Simulation summary

crystal	case	method	remark	result
Me-amd adsorbed on Al/Ni-terminated NiAl(110)	Me-amd: N,N'-dimethylacetamidinate	rev-vdW-DF2	-	minimum bond length from adsorbed-species nitrogen to surface aluminum 1.97 Å; longest C–N bond in the adsorbed species 1.47 Å; carbon–carbon bond length in the adsorbate 1.51 Å
NH3 adsorbed on chlorinated α-Al2O3(0001), with 5.1 terminal Cl and 5.1 bridging OH per nm²	0.73 intact molecules per nm²	r2SCAN+rVV10	at best metastable, as a reacted form is lower in r2SCAN+rVV10	min. d(N–Al), adsorbate N to surface Al 2.05 Å; closest H···Cl hydrogen-bonding contact, adsorbate N-H as donor 2.59 Å; largest change in N–H bond distance upon adsorption 0.007 Å
ZrCp(NMe2)3 adsorbed on bare RuAl(110)	1.00 intact molecules per nm²	r2SCAN+rVV10	-	min. d(N–Al), adsorbate N to surface Al 2.25 Å; min. d(N–Ru), adsorbate N to surface Ru 2.21 Å; min. d(H–Ru), adsorbate H to surface Ru 1.96 Å; largest change in Zr–N bond distance upon adsorption 0.156 Å; largest change in Zr–C bond distance upon adsorption 0.099 Å; largest change in C–H bond distance upon adsorption 0.037 Å